Computed values

| Compound | Case | Method | Remark | Result |
|---|---|---|---|---|
| amorphous mixed oxide of indium, gallium and zinc in the atomic proportions 1:2:1 | O atom (neighbours Ga at 1.81 Å (which has 4 O), Zn at 1.98 Å (4 O), In at 2.06 Å (5 O)), defect-free, melt-quenched sample 5, broadened by 1 eV, energy scale aligned to the experimental peak of ZnO | r²SCAN with a full core hole | such values missed their lab check; a learned potential made the glass | onset of the O K-edge absorption (where the cross-section reaches 0.25 Mb) 531.64 eV; centroid of the O K-edge absorption (over 528 to 548 eV) 538.61 eV; peak energy of the O K-edge absorption (1st of 3 peaks) 535.2 eV; peak energy of the O K-edge absorption (2nd of 3 peaks) 537.5 eV; peak energy of the O K-edge absorption (3rd of 3 peaks) 545.8 eV |
| InGaZnO4 (amorphous, quench rate = 270 K/ps) | O atom (neighbours Ga at 1.80 Å (which has 4 O), Zn at 1.93 Å (4 O), In at 2.25 Å (6 O)), defect-free, melt-quenched sample 4, broadened by 1 eV, energy scale aligned to the experimental peak of ZnO | LAK with a full core hole on r²SCAN geometries | such values missed their lab check; a learned potential made the glass | onset of the O K-edge absorption (where the cross-section reaches 0.25 Mb) 531.31 eV; centroid of the O K-edge absorption (over 528 to 548 eV) 538.57 eV; peak energy of the O K-edge absorption (1st of 2 peaks) 533.0 eV; peak energy of the O K-edge absorption (2nd of 2 peaks) 537.5 eV |
| amorphous In-Ga-Zn oxide (In:Ga:Zn = 5:1:6) | O atom (of those within 4 Å) whose 1s level changes most at an O vacancy (charge +2) | r²SCAN with a full core hole | such values missed their lab check; a learned potential made the glass; some sites aren't minima in HSE06; some sites include a lasting rearrangement of the glass | onset of the O K-edge absorption (where the cross-section reaches 0.25 Mb, with 1 eV broadening, calibrated to ZnO's measured peak, mean over 28 sites) 531.45 eV; onset of the O K-edge absorption (where the cross-section reaches 0.25 Mb, with 1 eV broadening, calibrated to ZnO's measured peak, lowest of 28 sites) 530.46 eV; onset of the O K-edge absorption (where the cross-section reaches 0.25 Mb, with 1 eV broadening, calibrated to ZnO's measured peak, highest of 28 sites) 532.27 eV; scatter (1σ) of the onset of the O K-edge absorption (over 28 sites) 0.49 eV; onset of the O K-edge absorption (where the cross-section reaches 0.25 Mb, with 1 eV broadening, calibrated to ZnO's measured peak, mean over the 3 sites where it's bonded to 2 In and 1 Zn) 531.07 eV; onset of the O K-edge absorption (where the cross-section reaches 0.25 Mb, with 1 eV broadening, calibrated to ZnO's measured peak, mean over the 3 sites where it's bonded to 4 In) 530.95 eV |
| amorphous Ga-Zn mixed oxide with a molar Ga-to-Zn ratio of 2:1 | O atom (neighbours Ga at 1.82 Å (which has 4 O), Zn at 1.93 Å (4 O), Zn at 1.94 Å (4 O)), defect-free, melt-quenched sample 2, broadened by 1 eV, energy scale aligned to the experimental peak of ZnO | r²SCAN with half a core hole | such values missed their lab check; a learned potential made the glass | onset of the O K-edge absorption (where the cross-section reaches 0.25 Mb) 532.39 eV; centroid of the O K-edge absorption (over 528 to 548 eV) 538.77 eV; peak energy of the O K-edge absorption (1st of 2 peaks) 536.4 eV; peak energy of the O K-edge absorption (2nd of 2 peaks) 541.9 eV |
| amorphous In-Zn oxide (In:Zn = 1:3) | O atom (neighbours Zn at 1.92 Å (which has 4 O), Zn at 1.95 Å (4 O), Zn at 2.02 Å (4 O), In at 2.15 Å (6 O)), defect-free, quenched sample 6, 1 eV broadening, energy scale calibrated to ZnO's measured peak | r²SCAN with half a core hole | such values missed their lab check; a learned potential made the glass | onset of the O K-edge absorption (where the cross-section reaches 0.25 Mb) 531.88 eV; centroid of the O K-edge absorption (over 528 to 548 eV) 538.79 eV; peak energy of the O K-edge absorption (1st of 2 peaks) 534.0 eV; peak energy of the O K-edge absorption (2nd of 2 peaks) 538.4 eV |
| amorphous In-Ga mixed oxide with a molar In-to-Ga ratio of 3:1 | O atom (neighbours Ga at 1.86 Å (which has 5 O), Ga at 1.92 Å (5 O), In at 2.24 Å (5 O)), defect-free, melt-quenched sample 6, broadened by 1 eV, energy scale aligned to the experimental peak of ZnO | r²SCAN with half a core hole | such values missed their lab check; a learned potential made the glass | onset of the O K-edge absorption (where the cross-section reaches 0.25 Mb) 532.09 eV; centroid of the O K-edge absorption (over 528 to 548 eV) 539.17 eV; peak energy of the O K-edge absorption (1st of 2 peaks) 535.2 eV; peak energy of the O K-edge absorption (2nd of 2 peaks) 542.5 eV |
| amorphous mixed oxide of indium, gallium and zinc in the atomic proportions 4:2:3 | O atom (neighbours Ga at 1.82 Å (which has 4 O), Ga at 1.96 Å (5 O), In at 2.09 Å (5 O)), defect-free, melt-quenched sample 5, broadened by 1 eV, energy scale aligned to the experimental peak of ZnO | r²SCAN with half a core hole | such values missed their lab check; a learned potential made the glass | onset of the O K-edge absorption (where the cross-section reaches 0.25 Mb) 532.22 eV; centroid of the O K-edge absorption (over 528 to 548 eV) 538.84 eV; peak energy of the O K-edge absorption (1st of 2 peaks) 535.5 eV; peak energy of the O K-edge absorption (2nd of 2 peaks) 538.5 eV |
| amorphous In-Ga-Zn oxide (In:Ga:Zn = 2:1:3) | O atom (neighbours Ga at 1.83 Å (which has 4 O), Zn at 1.91 Å (4 O), In at 2.08 Å (5 O)), defect-free, quenched sample 3, 1 eV broadening, energy scale calibrated to ZnO's measured peak | LAK with a full core hole on r²SCAN geometries | such values missed their lab check; a learned potential made the glass | onset of the O K-edge absorption (where the cross-section reaches 0.25 Mb) 532.03 eV; centroid of the O K-edge absorption (over 528 to 548 eV) 538.57 eV; peak energy of the O K-edge absorption (1st of 3 peaks) 535.4 eV; peak energy of the O K-edge absorption (2nd of 3 peaks) 538.4 eV; peak energy of the O K-edge absorption (3rd of 3 peaks) 542.7 eV |
| amorphous In-Zn mixed oxide with a molar In-to-Zn ratio of 1:2 | O atom (neighbours Zn at 2.02 Å (which has 5 O), Zn at 2.13 Å (5 O), In at 2.17 Å (5 O), In at 2.19 Å (5 O); 2.45 Å from the defect) at an O vacancy (charge 0; the missing O was bonded to 2 In and 3 Zn; nearest metals Zn at 2.0 Å, In at 2.0 Å, Zn at 2.1 Å, In at 2.2 Å and Zn at 2.5 Å), convolved with a 1 eV broadening function, energies calibrated on the observed peak of ZnO | r²SCAN with a full core hole | such values missed their lab check; a learned potential made the glass; it may ionize in a larger cell | onset of the O K-edge absorption (where the cross-section reaches 0.25 Mb) 531.35 eV; centroid of the O K-edge absorption (over 528 to 548 eV) 538.52 eV; peak energy of the O K-edge absorption (1st of 2 peaks) 533.4 eV; peak energy of the O K-edge absorption (2nd of 2 peaks) 541.2 eV |
| amorphous In-Ga-Zn oxide (In:Ga:Zn = 1:4:1) | O atom (neighbours Ga at 1.82 Å (which has 4 O), Ga at 1.87 Å (5 O), Zn at 1.94 Å (4 O)), defect-free, quenched sample 6, 1 eV broadening, energy scale calibrated to ZnO's measured peak | r²SCAN with half a core hole | such values missed their lab check; a learned potential made the glass | onset of the O K-edge absorption (where the cross-section reaches 0.25 Mb) 532.42 eV; centroid of the O K-edge absorption (over 528 to 548 eV) 539.24 eV; peak energy of the O K-edge absorption (1st of 3 peaks) 536.8 eV; peak energy of the O K-edge absorption (2nd of 3 peaks) 538.8 eV; peak energy of the O K-edge absorption (3rd of 3 peaks) 541.5 eV |
| amorphous Ga2O3 (a-Ga2O3) | O atom (neighbours Ga at 1.86 Å (which has 4 O), Ga at 1.88 Å (5 O), Ga at 1.95 Å (5 O)), defect-free, melt-quenched sample 6, broadened by 1 eV, energy scale aligned to the experimental peak of ZnO | r²SCAN with a full core hole | such values missed their lab check; a learned potential made the glass | onset of the O K-edge absorption (where the cross-section reaches 0.25 Mb) 532.96 eV; centroid of the O K-edge absorption (over 528 to 548 eV) 538.77 eV; peak energy of the O K-edge absorption (1st of 3 peaks) 534.8 eV; peak energy of the O K-edge absorption (2nd of 3 peaks) 537.2 eV; peak energy of the O K-edge absorption (3rd of 3 peaks) 542.4 eV |
| amorphous In-Ga-Zn oxide (In:Ga:Zn = 2:1:2) | O atom (neighbours Ga at 1.87 Å (which has 4 O), In at 2.08 Å (5 O), In at 2.19 Å (6 O); 3.76 Å from the defect) at an O vacancy (charge 0; the missing O was bonded to 2 In, 1 Ga and 1 Zn; nearest metals Zn at 1.5 Å, Ga at 1.6 Å, In at 2.7 Å, In at 2.7 Å and Zn at 3.2 Å), 1 eV broadening, energy scale calibrated to ZnO's measured peak | LAK with a full core hole on r²SCAN geometries | such values missed their lab check; a learned potential made the glass | onset of the O K-edge absorption (where the cross-section reaches 0.25 Mb) 531.66 eV; centroid of the O K-edge absorption (over 528 to 548 eV) 538.33 eV; peak energy of the O K-edge absorption (1st of 3 peaks) 533.8 eV; peak energy of the O K-edge absorption (2nd of 3 peaks) 537.7 eV; peak energy of the O K-edge absorption (3rd of 3 peaks) 546.3 eV |